Calculated properties

Within HSE06, an Al atom (bonded to 1 O at 1.79 Å, 1 C at 1.99 Å and 2 Al at 2.57 to 2.59 Å; 1.2 Å from the defect's centre; 1.2 Å into the amorphous Al2O3 from the interface at the C face (000-1) of 4H-SiC) at an O vacancy (charge -1; spin moment 1 μB; 1.8 Å into the amorphous Al2O3 from the interface at the C face (000-1) of 4H-SiC) in a stack of 4H-SiC(0001)/Al₂O₃ interface structure (remark: one small model of the interface) is found to have an intrinsic-atomic-orbital (IAO) charge of Al (ground state) of 0.49 e.
Within HSE06, an added Al atom (bonded to 4 O at 1.77 to 1.85 Å; 2.1 Å into the amorphous InGa3Zn2O8 from the interface) at Al on Ga's site (charge 0; 2.1 Å into the amorphous InGa3Zn2O8 from the interface) in a stack of non-crystalline Al₂O₃ layer over a non-crystalline InGa₃Zn₂O₈ underlayer (remark: one small model of the interface) is found to have an intrinsic-atomic-orbital (IAO) charge of Al (ground state) of 1.29 e.
An Al atom (bonded to 4 O at 1.72 to 1.87 Å; 2.0 Å from the defect's centre; 0.8 Å into the amorphous Al2O3 from the interface) at an O vacancy (charge +2; 0.6 Å into the amorphous In3GaZn2O8 from the interface) in a stack of non-crystalline Al₂O₃ layer over a non-crystalline In₃GaZn₂O₈ underlayer was studied in HSE06 (remark: one small model of the interface; includes a wider rearrangement of the stack; atoms move off their sites), where its intrinsic-atomic-orbital (IAO) charge of Al (ground state) equals 1.36 e.